HfSiC2 (P-4m2, tetragonal) by RPBE -> formation energy from the elements -0.02 eV atom⁻¹